{"formula": "Ba2 Bi1 N1 Sr1", "sg": "P4/mmm", "case": "neutral antisite strontium on the barium sublattice (SrBa), 30-atom supercell", "xc": "HSEsol", "calculated energy gap between occupied and unoccupied states [eV]": 0.237}
{"formula": "C1 Cd1 N2", "sg": "R-3m", "case": "manganese at the cadmium position (MnCd), with 25% manganese", "xc": "PBEsol+DMFT", "max. long-lived d moment (PM state) [μB]": 4.803, "instantaneous d-shell moment (maximum over sites) [μB]": 4.824}
{"formula": "Ba1 Fe1 O8 S2", "sg": "P-3", "case": "neutral oxygen vacancy (VO) (4-fold site), 36-atom supercell", "xc": "HISS", "calculated energy gap between occupied and unoccupied states [eV]": 5.712, "net spin magnetic moment per cell [μB]": 12, "largest on-site spin moment [μB]": 3.608}
{"formula": "Pd3 Pt12 V1", "sg": "P4/mmm", "xc": "r2SCAN", "formation energy [eV/atom]": -0.17}